Simulation summary

Calculations on CdCsKSn (Amm2) with PBEsol+D3 yield a calculated HOMO-LUMO energy gap ΔE_HL of 0.095 eV.

Calculations on a Se(S) center in Ag₂HgS₂SnTe₂ (C2) (1 in every 8 substituted) with r²SCAN yield a calculated HOMO-LUMO energy gap ΔE_HL of 0.138 eV.

Calculations on an Al(Sn) center in Ag₂S₂SnTe₂Zn (Fmm2) (1 in every 4 substituted) with HSE06 yield a calculated HOMO-LUMO energy gap ΔE_HL of 0.000 eV.

With mBEEF, we obtain for a Cuᵢ[0] center in Hg₃MgSe₂Te₂ (Pmm2) (32-atom supercell) a calculated HOMO-LUMO energy gap ΔE_HL of 0.000 eV.

With N12, we obtain for a V(Nb)[0] center (site 3 of 4) in ordered Ta₀.₂₅Nb₀.₇₅P (P1) (32-atom supercell) a calculated HOMO-LUMO energy gap ΔE_HL of 0.000 eV.

With DD-RSH-CAM, we obtain for Si substituting for P (next to 4 Al) in In3Al3P2As4 (P3m1) (1 in 6) a calculated HOMO-LUMO energy gap ΔE_HL of 0.000 eV.

With DD-r2SCANH, we obtain for an In(Sn) center in GeS₂Se₂Sn (P2₁/m) (1 in every 4 substituted) a calculated HOMO-LUMO energy gap ΔE_HL of 0.000 eV and a largest local spin magnetic moment μ_spin of 0.240 Bohr magnetons.

Calculations on AsGa₆N₂P₃ (P3m1) with r2SCAN+D4 yield a calculated HOMO-LUMO energy gap ΔE_HL of 0.000 eV.

Calculations on an In(Al) center (next to 4 Sb) in Al₂GaPSb₂ (P3m1) (1 in every 18 substituted) with HSE06 yield a calculated HOMO-LUMO energy gap ΔE_HL of 0.193 eV.

Calculations on an Au(Cd) center in As₄Cd₂Ge (Pnma) (1 in every 8 substituted) with AM05 yield a calculated HOMO-LUMO energy gap ΔE_HL of 0.000 eV.

With HSE06, we obtain for a C(Si) center (site 5 of 7) in ordered Sn₀.₂₅Ge₀.₃₁₂₅Si₀.₄₃₇₅ (P3m1) (1 in every 21 substituted) a calculated HOMO-LUMO energy gap ΔE_HL of 0.074 eV.

Calculations on Pb substituting for Sn in Ag2ZnSnS4 (I-4) (1 in 4) with ωB97X yield a calculated HOMO-LUMO energy gap ΔE_HL of 5.500 eV.

Calculations on S₂Sb₆Se₃Te₄ (P1) with LDA yield a calculated HOMO-LUMO energy gap ΔE_HL of 0.130 eV.

With vdW-DF-cx, we obtain for a Ga(V) center in kagome-staircase Ni₃O₈V₂ (1 in every 4 substituted) a calculated HOMO-LUMO energy gap ΔE_HL of 0.000 eV.

Calculations on a Sn(Nb) center in BrI₂NbO (C2) (16.7% Sn doping) with DD-r2SCANH yield a calculated HOMO-LUMO energy gap ΔE_HL of 0.000 eV.

With PBE0-1/3, we obtain for Cd₁₈Se₁₇Sn (R3m) a calculated HOMO-LUMO energy gap ΔE_HL of 1.327 eV and a largest local spin magnetic moment μ_spin of 0.514 Bohr magnetons.

Calculations on a Ti(Al) center in AlCuS₄Zn₂ (I4̄2m) (1 in every 5 substituted) with N12 yield a calculated HOMO-LUMO energy gap ΔE_HL of 0.313 eV.

With HSE06, we obtain for Nd substituting for La in rhombohedral LaGaO3 (R-3c) (25% Nd) a calculated HOMO-LUMO energy gap ΔE_HL of 5.168 eV, a net magnetic moment of the simulation cell (spin only) of 3 Bohr magnetons and a largest local spin magnetic moment μ_spin of 2.829 Bohr magnetons.

Calculations on a P(Ga)[0] center (site 3 of 4) in BGa₄InP₆ (P3m1) (48-atom supercell) with r2SCAN+rVV10 yield a calculated HOMO-LUMO energy gap ΔE_HL of 0.000 eV.

With GGA-PBEsol, we obtain for a Fᵢ[0] center in AuCrF₆ (R3̄) (32-atom supercell) a calculated HOMO-LUMO energy gap ΔE_HL of 0.000 eV.

With HSE06, we obtain for a V(Si)[0] center (site 2 of 7) in Ge₄Si₇Sn (P3m1) (36-atom supercell) (remark: doubtful: the moment doesn't fit the electron count, so bands are partly filled on this k-mesh) a calculated HOMO-LUMO energy gap ΔE_HL of 0.000 eV, a net magnetic moment of the simulation cell (spin only) of 1 Bohr magnetons and a largest local spin magnetic moment μ_spin of 0.136 Bohr magnetons.

With DSH, we obtain for a V(Br)[0] center (1-fold site) in Br₃NbO (P4̄2₁m) (40-atom supercell) a calculated HOMO-LUMO energy gap ΔE_HL of 2.062 eV, a net magnetic moment of the simulation cell (spin only) of 1 Bohr magnetons and a largest local spin magnetic moment μ_spin of 0.341 Bohr magnetons.

With HISS, we obtain for a Li(Sn) center in 2H-S₂Sn (P3̄m1) (16.7% Li doping) (remark: doubtful: the k-points may have missed a band edge, or a crossing of bands) a calculated HOMO-LUMO energy gap ΔE_HL of 0.211 eV.

With GGA-PBEsol, we obtain for a Sb(Ge) center (site 6 of 8) in Ge₈S₃SeTe₄ (Cm) (12.5% Sb doping) a calculated HOMO-LUMO energy gap ΔE_HL of 0.000 eV.